DFT results

Q: What does HISS give for CaTi2WO8 in C2/m (remark: doubtful)?
A: The average electron effective mass is 1.18 m0.

Task: estimate the PBEsol+D3(BJ) result for the (100) surface of Na2InGaSe4 in I-4 (16.8 Å film) (remark: doubtful: it includes the strain energy of another functional's geometry).
Answer: E_surf 0.6 J/m²

Task: estimate the LDA result for a substitutional Sb impurity at the Ge site (SbGe) in InGeO3 in P-31m (1 out of 6) (remark: doubtful: it includes the strain energy of another functional's geometry).
Answer: ΔE_sub 1.9 eV

Task: estimate the r2SCAN+rVV10 result for a neutral missing Ag atom (VAg) in NiAgS4 in P2/c (24-atom supercell, elemental reference states).
Answer: formation enthalpy 0.9 eV

Q: What does PBEsol give for ZrW13B14 in C2?
A: The electronic density of states near the Fermi level (within about 0.4 eV) is 0.367 states/eV per atom.

Task: estimate the HSE06 result for rhombohedral BiAlO3 in R3c.
Answer: average volume per atom 11 Å³/atom

Q: What does r2SCAN give for a substitutional Li impurity at the Mg site (LiMg) (4-fold site) in magnesium boron nitride (Mg3BN3) in P4/mmm (1 out of 24)?
A: The lattice parameter a is 3.079 Å, the unit-cell parameter c is 7.849 Å, the mean dopant–neighbour distance over the 4 closest atoms is 2.216 Å and the relative variation of the volume per atom is -0.274 %.

Task: estimate the r2SCAN result for a film with its surfaces parallel to the (001) planes of WAl (t ≈ 11 Å, outermost Al atoms replaced with Ni) (remark: doubtful).
Answer: electronic density of states near the Fermi level (within about 0.2 eV) 0.676 states/eV per atom

Task: estimate the MACE-MPA-0 (machine-learned potential) result for a substitutional H impurity at the O site (HO) in La3BiO in R-3m (1 out of 9).
Answer: ΔE_sub 5.2 eV

Task: estimate the HISS result for GdO2 in C2/m.
Answer: calculated energy band gap 6.4 eV

Task: estimate the SG4 result for the (11-20) face of Pb2SnS2Te in P-3m1 (6.4 Å thick layer).
Answer: E_surf 0.5 J/m²

Q: What does r2SCAN give for the (11-20) face of PdZnF6 in R-3 (10.0 Å thick layer)?
A: The E_surf is 0.8 J/m².

Task: estimate the HSE06 result for BaPdCl4 in Pbcn.
Answer: formation enthalpy -1.7 eV per atom

Task: estimate the r2SCAN result for the (100) surface of FrAgF5 in C2/m (4.4 Å film).
Answer: WF 8.4 eV

Q: What does LDA give for a substitutional Pb impurity at the Al site (PbAl) in Heusler TiCo2Al (1 out of 8)?
A: The electronic density of states near the Fermi level (within about 0.4 eV) is 0.730 states/eV per atom, the DOS spin polarization near E_F is 16.92 %, the total spin moment m_s of the cell is 7.298 μB and the max. atomic spin moment m_s is 0.577 μB.

Task: estimate the PBEsol result for ScMnGe in P4/nmm.
Answer: average volume per atom 16 Å³/atom

Task: estimate the HSE06+D3 result for a sheet of MgSn2O3 in Pmmn (2 layers).
Answer: E_vac − E_CBM 2.6 eV

Q: What does HSE06 give for the (001) surface of AgFeO2 in C2/c (7.4 Å film) (remark: doubtful)?
A: The E_vac − E_CBM is 3.4 eV.

Q: What does SevenNet-l3i5 (machine-learned potential) give for calcium zirconium oxide (CaZrO3) in Cmcm?
A: The formation enthalpy is -3.2 eV per atom.
Experiment gives CaZrO3 (Pnma) a formation enthalpy of -1766.9 kJ/mol (298 K).

Q: What does r2SCAN give for the (101) surface of Sc5Pt4Sn in P4/mmm (12.8 Å film)?
A: The E_surf is 1.6 J/m².

Task: estimate the PBEsol+D3(BJ) result for CaCuAuSiSe4 in C2 (remark: doubtful: it relaxed to a cell whose proportions differ from the given one's by over 8%).
Answer: formation enthalpy -0.6 eV per atom

Q: What does optB88-vdW give for the (100) face of Ir2Pt in I4/mmm (9.6 Å thick layer)?
A: The electronic density of states near the Fermi level (within about 0.2 eV) is 1.427 states/eV per atom.

Q: What does rVV10 give for V3CrSe8 in R-3m (remark: without LO-TO splitting)?
A: The maximum zone-center phonon frequency (no LO-TO splitting) is 314 1/cm.

Q: What does WC give for Nb4AlB in P4/mcc (remark: doubtful: it includes the strain energy of another functional's geometry)?
A: The formation enthalpy is -0.4 eV per atom.

Q: What does r2SCAN give for Be on a lattice site (BeSi) in silicon-III (1 out of 64)?
A: The lattice parameter a is 6.629 Å, the mean dopant–neighbour distance over the 4 closest atoms is 2.279 Å and the relative variation of the volume per atom is -0.816 %.

Q: What does r2SCAN give for the (11-20) face of BaZnGa in P63/mmc (8.7 Å thick layer)?
A: The average nearest-neighbor distance is 2.783 Å, the film thickness t from the outermost nuclear positions is 6.739 Å and the shortest nearest-neighbor distance is 2.444 Å.

Q: What does PBEsol give for Ge substituting for Ga in Y2Co2Ga in C2/m (1 in 6)?
A: The lattice parameter a is 3.700 Å, the unit-cell parameter b is 12.86 Å, the unit-cell parameter c is 3.838 Å, the mean dopant–neighbour distance over the 2 closest atoms is 2.564 Å and the relative variation of the volume per atom is -0.198 %.

Q: What does HSE06 give for ZrSnO4 in I-4m2?
A: The lattice parameter a is 3.961 Å, the unit-cell parameter c is 10.71 Å, the ρ is 5.415 g/cm³, the average nearest-neighbor distance is 2.055 Å and the mean bond length at the Sn site for 6-fold coordination is 2.063 Å.

Q: What does HSE06 give for MgHg3STe3 in Pm?
A: The calculated energy band gap is 0.3 eV.

Q: What does MS-PBEl give for the (001) surface of AgAl in Fd-3m (8.0 Å film) (remark: doubtful: it includes the strain energy of another functional's geometry)?
A: The E_surf is 1.1 J/m².

Q: What does r2SCAN give for Ru2Zn11In in Pmma (dopant pair: middle)?
A: The electronic density of states near the Fermi level (within about 0.4 eV) is 0.354 states/eV per atom and the pair interaction energy (negative = attractive) is -0.097 eV.

Q: What does r2SCAN give for a substitutional Ni impurity at the Rh site (Ni_Rh) (site 2 of 2) in VRh6Al in P4/mmm (1 out of 24)?
A: The lattice parameter a is 5.340 Å, the unit-cell parameter c is 3.770 Å, the mean dopant–neighbour distance over the 12 closest atoms is 2.644 Å and the relative variation of the volume per atom is -0.696 %.